crystal  space group  case  functional  remark  density of electronic states g(E) within roughly 0.2 eV on either side of the Fermi level [states/eV per atom]
Sc2ZrPd  #123  under biaxial strain of +0.5% in the (001) plane  PBEsol  doubtful: the average over energy may be far from the value at the Fermi level itself, and can even change the other way  1.101